When SrGeO3 [Pm-3m] (temperature: 300, grain: 20) is calculated with Boltzmann equation in PET-MAD, on a structure that the potential relaxed and DFT didn't, the MLIP-BTE ⟨κ_lat⟩ at 300 K is 11.21 W m⁻¹ K⁻¹, the κ_ph at 300 K along the most thermally conductive direction, from the BTE using a machine learning potential (MLP) is 11.21 W m⁻¹ K⁻¹, the Boltzmann-transport lattice thermal conductivity κ_l along the poorest-conducting direction at 300 K from a machine-learned force field is 11.21 W m⁻¹ K⁻¹, the anisotropy factor κ_lat(max)/κ_lat(min) at T = 300 K from the BTE with MLIP force constants is 1.00, the direction-averaged LTC in the isotopically pure limit at 300 K (MLP-based phonon BTE) is 11.32 W m⁻¹ K⁻¹ and the MLIP-BTE average phonon linewidth normalized by frequency at 300 K is 2.70 %. We ran PBEsol, from the optical spectrum on Na3W2O7 [Cmc21] (wavelength: 633, thickness: 10) and found that its plasma frequency ω_p of the free electrons is 2.76 eV. When CdPdO3 [R-3] is calculated with HSE06, the calculated min. direct gap is 2.67 eV. We ran HSE06 on CaMgP2Se6 [R3] and found that its calculated min. direct gap is 3.01 eV. We ran r2SCAN on La4Os6O19 [I23] and found that its shear elastic modulus is 66 GPa and its Young modulus is 171 GPa. We ran HSE06 on CaLa2Ta2N6 [I4/mmm] and found that its calculated band-gap energy is 0.77 eV. We ran HSE06 on alpha-PbO2 [Pbcn] and found that its calculated min. direct gap is 0.29 eV, its crystallographic density D_x is 9.81 g/cm^3 and its ΔE vs. competing phases is 14 meV per atom. In the lab, PbO2 (Pbcn) shows a density of 9.8 g/cm³ (α, columbite, X-ray density). When Ti3WC4 [P63/mmc] is calculated with r2SCAN, the ΔE_f is -0.80 eV per atom. We ran r2SCAN on CaThNb2O8 [C2] and found that its crystallographic density D_x is 6.22 g/cm^3, its ΔE vs. competing phases is 1 meV per atom and its cohesive energy (E_coh) is 7.03 eV per atom. In the lab, CaThNb2O8 (monoclinic, C2/c) shows a density of 6.18 g/cm³ (powder). We ran r2SCAN+rVV10 on RbAgCdTe2(0 1 2) surface [Pnma] and found that its surface energy per unit area is 0.39 J m⁻². We ran full matrix elements in PBEsol, on HSE06's bands on Li2PrGaS4 [I-42m] (carriers: electrons) and found that its electron mobility calculated with full electron–phonon matrix elements is 10 cm²/Vs. We ran r2SCAN on SrLa2C6 [R-3m] and found that its ΔE_f is -0.14 eV per atom. When HfZr7N8 [Fm-3m] is calculated with linear response in r2SCAN, the electron-phonon interaction constant λ is 0.85. We ran a fit to the RPA's screening (on r2SCAN's bands) on LiAlSi2As4 [I-4] and found that its inverse screening radius is 1.19 Å⁻¹. We ran r2SCAN on Sr21La6O26(0 0 1) surface [I4/mmm] and found that its surface energy per unit area is 0.43 J m⁻². We ran r2SCAN+U on Ni9O14 [R3] and found that its bulk modulus is 200 GPa. When Al2SbTe [P4/mmm] is calculated with r2SCAN, the ΔE_f is -0.13 eV per atom. We ran r2SCAN on Ta3V2CrC [Fd-3m] (remark: the magnetic order is undecided) and found that its magnetic moment is 0.10 μ_B/atom. We ran r2SCAN+D4 on As2Te [P-3m1] and found that its shear elastic modulus is 25 GPa and its Young modulus is 62 GPa. When Ca2YN2 [R-3m] is calculated with r2SCAN, the mean atomic volume is 20.0 Å³/atom. When Pt3TeSe3 [R3m] (spin-orbit: if heavy) is calculated with the Boltzmann equation for a metal (on r2SCAN's electron-phonon coupling, with PBEsol's spin-orbit correction), the ρ_ph(300 K) from r2SCAN with any SOC correction is 29.18 μΩ·cm, the e-ph-limited resistivity at 300 K, minimised over current direction is 21.41 μΩ·cm, the ratio of the largest to the smallest principal resistivity is 4.97, the conduction-electron mean free path at 300 K calculated with r2SCAN plus any correction for spin-orbit interaction is 8.2 nm, the τ_Drude (300 K, r2SCAN, SOC-corrected where applicable) is 14.2 fs and the line resistivity at 8 nm linewidth and 300 K (square cross-section, r2SCAN with any spin-orbit coupling correction) is 37.6 μΩ·cm. We ran r2SCAN+rVV10 on CuIn5Te8 [I-4m2] and found that its ΔE_f is -0.40 eV per atom. We ran r2SCAN on Ba2Ta2O7(0 1 0) surface [Cmcm] and found that its surface energy per unit area is 0.38 J m⁻². When MoSeS [P-3m1] (temperature: 300) is calculated with r2SCAN+rVV10, the lattice thermal conductivity along the most conductive direction at 300 K (dispersion-corrected r2SCAN) is 68.3 W m⁻¹ K⁻¹, the direction-averaged phonon thermal conductivity of the isotopically pure crystal at 300 K from the Boltzmann transport equation with r2SCAN is 53.04 W m⁻¹ K⁻¹, the four-phonon contribution to the total scattering rate of heat-carrying phonons at 300 K (BTE, r2SCAN) is 2.0 %, the phonon mean free path at 50% cumulative lattice thermal conductivity at 300 K (BTE, r2SCAN) is 139.9 nm, the lattice thermal conductivity along the a axis at 300 K from the Boltzmann transport equation with r2SCAN is 68.25 W m⁻¹ K⁻¹ and the component of the lattice thermal conductivity tensor along b at 300 K (DFT-r2SCAN, BTE) is 68.25 W m⁻¹ K⁻¹.